Computed values

Formula	Symmetry	System	Functional	Remark	Result
Ta5N6	#193	H diffusing interstitially, at the highest-energy saddle point for 3D diffusion, H coordinated by 1 N	r²SCAN	the real crystal is probably full of vacancies, unlike this ideal one	ħω of H (softer of two modes perpendicular to the path, fixed host) 224 meV; higher vibrational energy ħω of H perpendicular to the migration path (host atoms fixed) 359 meV
HCHO(ads) → CH2(ads) + O(ads) on Mo(110) at a (CH3)3CN precoverage of 2.9 nm⁻²	-	1.75 nm² of surface per periodic cell	harmonic transition-state theory on optB88-vdW//rev-vdW-DF2	the same calculation in rev-vdW-DF2 missed its lab check on clean surfaces' barriers	log10(kf/s⁻¹) at 200 °C 9.0; log10(kf/s⁻¹) at 300 °C 9.7; log10(kf/s⁻¹) at 400 °C 10.3; log10 kb (s⁻¹ per site, unit coverages) at 300 °C -6.7
amorphous Ga-Zn oxide (Ga:Zn = 1:1)	-	O atom (neighbours Ga at 1.86 Å (which has 4 O), Ga at 1.86 Å (5 O), Zn at 2.21 Å (4 O), Zn at 2.27 Å (5 O); 2.61 Å from the defect) at an O vacancy (charge +2; the missing O was bonded to 2 Ga and 1 Zn; nearest metals Zn at 1.5 Å, Ga at 2.1 Å, Ga at 2.9 Å, Zn at 3.1 Å and Ga at 3.3 Å)	HSE06 on r2SCAN geometries	such values missed their lab check; a learned potential made the glass; includes a lasting rearrangement of the glass; the sign means little, as η is near 1	¹⁷O quadrupolar coupling constant C_Q -3.90 MHz; EFG tensor asymmetry 0.95
cubic Y2O3	-	Ni at the Y position (NiY), charge 0, spin 1/2, on the Y site with 6 O at a mean 2.28 Å, about Ci symmetry, nucleus: Y with 6 O at 2.20 to 2.35 Å, 4.0 Å from the atom with the most spin, mean of 2 alike	PBEsol on HSE06 geometries	-	atomic spin population (Voronoi partitioning) 0.004 electrons
subsurface Cl interstitial at the Al-terminated Al3Ti(110) surface	-	most stable subsurface site at depths of 2.15 to 5 Å, 1.4 Cl per nm²	BEEF-vdW on rescaled rev-vdW-DF2 geometries	the same calculation in rev-vdW-DF2 missed its lab check on pure metals; metastable, as a structure with a displaced host atom lies over 1 eV lower	formation energy of absorbed chlorine from HCl(g) with ½ H2(g) as byproduct (negative means exothermic) 4.58 eV; relative energy (on-surface chlorine taken as zero) 5.89 eV
zinc-blende GaAs	-	Hf at the Ga position (HfGa), charge 0, spin 1/2, about D2 symmetry, nucleus: Ga with 4 As at 2.44 to 2.45 Å, 8.04 Å from the atom with the most spin, mean of 4 alike	r2SCAN on HSE06 geometries	another electronic state than HSE06's	atomic spin population (Voronoi partitioning) 0.003 electrons
c-BN	-	C–Mg complex (CB–MgB), charge -1, spin 1/2, about C1 symmetry, nucleus: B with 4 N at 1.56 to 1.57 Å, 2.35 Å from the atom with the most spin	HSE06	this charge is never the stable one	¹¹B quadrupolar coupling constant CQ -0.18 MHz; atomic spin population (Voronoi partitioning) 0.018 electrons; integrated s spin density inside the atomic PAW sphere 0.003 electrons; PAW-sphere p spin population of the atom 0.006 electrons
OH-terminated bixbyite In2O3(111) with a bridging OH density of 3.4 nm⁻²	-	surface O atom (bonded to H and In, and to Ga of the adsorbate; 0.8 Å above the adsorbate-free surface's top heavy atom) beside the adsorbed product of the step O-GaMe2* + H2O → O-GaMe(OH)* + CH4 (earlier: GaMe3 binds at O-H and loses Me as CH4), coverage = 0.56/nm2	HSE06 ΔSCF on r2SCAN+rVV10 geometries	its lab check passed, but had no case like this; the product may have lower forms	EB(O 1s) (adsorbate-free surface E_vac = 0, calibrated to one experimental line) 536.04 eV; ΔBE(O 1s) vs. the substrate peak 2.21 eV
HfO2	-	recoiling Hf atom, monoclinic baddeleyite structure, axes a < b < c, β = 99°, bonded to 7 O, 192-atom cell at 0 K, kicked along [-0.66 0.46 -1], 10° from pointing at a bonded neighbour, on a line that passes 0.4 Å from the O atom 2.2 Å ahead, one trajectory after a recoil of 61.6 eV	r²SCAN	not checked against measurements	highest potential energy of any trajectory frame, referenced to the ideal crystal 45.08 eV
surface-bound SiI3N(C(CH3)(NCH(CH3)2))(CH(CH3)2) splitting into surface-bound iPr-amd and SiI3 on NiSi(010) with Ni/Si termination (axes b < a < c)	-	iPr-amd: N,N'-diisopropylacetamidinate	rev-vdW-DF2	this method missed its lab check; the surface itself rearranges; a lower, chelated state may have been missed; a lower path, on which other bonds change too, may exist; only an estimate, as no saddle converged; further bonds break past the saddle	intrinsic activation energy of the surface step, from the adsorbed reactant 0.59 eV
CH3CH2OH(ads) → CH2CH2OH(ads) + H(ads) on Ru(0001) at a CH2CHCH2 precoverage of 2.9 nm⁻²	-	1.02 nm² of surface per periodic cell	harmonic transition-state theory on rev-vdW-DF2	this method missed its lab check on clean surfaces' barriers	log10(kf/s⁻¹) at 200 °C 4.0; log10(kf/s⁻¹) at 300 °C 5.3; log10(kf/s⁻¹) at 400 °C 6.3; log10 kb (s⁻¹ per site, unit coverages) at 300 °C 4.1
Al4Sb3As	P-43m	interstitial Pd, an ordered alloy	DD-RSH-CAM	a lower state may be missing; this method missed its lab check	maximum stable charge state 1 e; lower limit of the stable charge states 0.00 e
Si(100)-(2×1), with one F on each dimer atom	-	one impact of a neutral 25 eV Xe atom, incident along the normal, on a line that passes 1.31 Å from Si 2.5 Å below the top and 0.63 Å from Si 3.9 Å below the top, slab at 0 K, at the moment of the greatest force on the projectile	RPBE on r2SCAN geometries	not checked against measurements; one trajectory, not a mean	E_pot relative to the resting slab plus the isolated projectile 10.92 eV
β-Si3N4(0001) surface terminated with 6.0 NH2 and 6.0 NH per nm²	-	band of the N-H stretch of weakly hydrogen-bonded NH bonded to two Si (one mode per cell) at the reacting site after the step N-H* + Ru(EtCp)(dmpd) → N-Ru(EtCp)* + Hdmpd (dmpd = 2,4-dimethylpentadienyl), cell covering 1.5 square nanometres	PBEsol	not checked against measurements; the product may have lower forms; rough, from few k-points	infrared band strength per cell, summed over the two in-plane axes 330 km/mol
hydroxylated anatase TiO2(001), with 4.7 terminal OH per nm²	-	surface Ti atom (bonded to 6 O; 1.5 Å below the adsorbate-free surface's top heavy atom) beside intact adsorbed Hf(OMe)4, coverage 0.78 per nm²	r2SCAN on r2SCAN+rVV10 geometries	the real surface's full reconstruction is left out	Bader atomic charge q(Ti) in the electronic ground state 2.33 e; net Bader charge of the core-ionized titanium atom, core-hole charge included 2.13 e
zircon-type HfSiO4	-	N–P complex (NO–PSi), charge +1, spin 1/2, about Cs symmetry, nucleus: Hf with 7 O at 2.11 to 2.42 Å and 1 N at 2.32 Å, 2.32 Å from the atom with the most spin	HSE06	-	atomic spin population (Voronoi partitioning) -0.010 electrons; PAW-sphere p spin population of the atom -0.001 electrons; d-projected spin magnetization within the atom's PAW sphere -0.010 electrons